Computed values

the (11$\bar{2}$0) rhombohedral PdSnSe$_2$ surface (R$\bar{3}$m, rhombohedral) (3.9 Å film) was studied in PBEsol+DMFT, where its highest long-lived on-site d-electron moment in the paramagnetic (PM) phase equals 0.098 Bohr magnetons, its maximum instantaneous local moment of a d shell equals 0.851 Bohr magnetons and its quasiparticle mass renormalisation equals 1.103.
the (001) tetragonal Co$_8$In surface (I4/mmm, tetragonal) (7.1 Å film) was studied in PBEsol+DMFT, where its highest long-lived on-site d-electron moment in the paramagnetic (PM) phase equals 1.518 Bohr magnetons, its maximum instantaneous local moment of a d shell equals 1.828 Bohr magnetons and its quasiparticle mass renormalisation equals 3.854.
Within PBEsol+DMFT, La at the Ba position in cubic Ba$_4$Fe$_3$PbO$_{12}$ (Im$\bar{3}$m, cubic) (1 in 8) is found to have a highest long-lived on-site d-electron moment in the paramagnetic (PM) phase of 3.932 Bohr magnetons and a maximum instantaneous local moment of a d shell of 4.069 Bohr magnetons.
Within PBEsol+DMFT, W6PdIr (Pm-3) is found to have a highest long-lived on-site d-electron moment in the paramagnetic (PM) phase of 0.039 Bohr magnetons, a maximum instantaneous local moment of a d shell of 0.887 Bohr magnetons and a quasiparticle mass renormalisation of 1.005.
cubic TiMnIrGe (F$\bar{4}$3m, cubic) was studied in PBEsol+DMFT, where its highest long-lived on-site d-electron moment in the paramagnetic (PM) phase equals 0.124 Bohr magnetons and its maximum instantaneous local moment of a d shell equals 1.766 Bohr magnetons.
cubic Sr$_2$FeNiO$_6$ (Fm$\bar{3}$m, cubic) was studied in PBEsol+DMFT, where its highest long-lived on-site d-electron moment in the paramagnetic (PM) phase equals 3.231 Bohr magnetons and its maximum instantaneous local moment of a d shell equals 3.452 Bohr magnetons.
Within PBEsol+DMFT, the (110) surface of TaMo10 (C2/m) (4.1 Å film) is found to have a highest long-lived on-site d-electron moment in the paramagnetic (PM) phase of 0.153 Bohr magnetons, a maximum instantaneous local moment of a d shell of 1.795 Bohr magnetons and a quasiparticle mass renormalisation of 1.126.
Within PBEsol+DMFT, Ti$_2$ZnN MAX phase is found to have a highest long-lived on-site d-electron moment in the paramagnetic (PM) phase of 0.094 Bohr magnetons and a maximum instantaneous local moment of a d shell of 1.574 Bohr magnetons.